crystal & space group & case & theory & remark & result \\
\hline
Al3 As4 In1 & P-43m & point defect $\mathrm{Sr_{Al}}$, ordered structure, atoms exchanged with the bulk elements & rev-vdW-DF2 with HSE06 band edges & not converged with the cell's size; not checked against measurements & formation energy with Fermi level in mid gap 0.93 eV; most stable charge with Fermi level in mid gap -1 e \\
Si2CN4 & Aea2 & Cr on C's site, with the pure elements as reservoirs & HSE06 & a hybrid suits this metal reservoir poorly; not checked against measurements & formation energy with Fermi level in mid gap 2.60 eV; most stable charge with Fermi level in mid gap 0.00 e; formation energy with Fermi level at valence band top (charge +2) 0.82 eV; formation energy with Fermi level at valence band top (charge +1) 0.95 eV; formation energy with Fermi level at valence band top (charge 0) 2.60 eV; formation energy with Fermi level at valence band top (charge -1) 6.18 eV \\
orthorhombic Ta$_{3}$N$_{5}$ & - & point defect $\mathrm{Ir_{Ta}}$, 8f site, CN = 6 (N), mean bond length 2.09 Å, with elemental-phase reservoirs & rev-vdW-DF2 with HSE06 band edges & not checked against measurements & formation energy with Fermi level in mid gap 6.63 eV; most stable charge with Fermi level in mid gap -1 e \\
Mg1 O2 Zn1 & Pmc2$_{1}$ & point defect $\mathrm{P_{Zn}}$, ordered structure, atoms exchanged with the bulk elements & HSE06 & not checked against measurements & formation energy with Fermi level in mid gap -1.37 eV; most stable charge with Fermi level in mid gap 3 e; formation energy with Fermi level at valence band top (charge +3) -7.17 eV \\
Ga1 Sb1 & - & point defect $\mathrm{Pt_{Ga}}$, chemical potentials referenced to the elemental phases & r²SCAN+rVV10 with HSE06 band edges & an unsure finite-size correction; not checked against measurements & formation energy with Fermi level in mid gap 1.06 eV; most stable charge with Fermi level in mid gap -1 e \\
Mg1 Se2 Zn1 & P-4m2 & point defect $\mathrm{Si_{Zn}}$, ordered structure, atoms exchanged with the bulk elements & rev-vdW-DF2 with HSE06 band edges & not checked against measurements & formation energy with Fermi level in mid gap 1.88 eV; most stable charge with Fermi level in mid gap 2 e \\
Mg1 Se4 Zn3 & P-43m & point defect $\mathrm{Cr_{Mg}}$, ordered structure, atoms exchanged with the bulk elements & HSE06 & a hybrid suits this metal reservoir poorly; not checked against measurements & formation energy with Fermi level in mid gap 1.67 eV; most stable charge with Fermi level in mid gap 0.00 e; formation energy with Fermi level at valence band top (charge +1) 1.06 eV; formation energy with Fermi level at valence band top (charge 0) 1.67 eV; formation energy with Fermi level at valence band top (charge -1) 4.01 eV \\
1T-HfS2 & P-3m1 & Pd on Hf's site, with the pure elements as reservoirs & r²SCAN+rVV10 with HSE06 band edges & not checked against measurements & formation energy with Fermi level in mid gap 5.37 eV; most stable charge with Fermi level in mid gap 0.00 e \\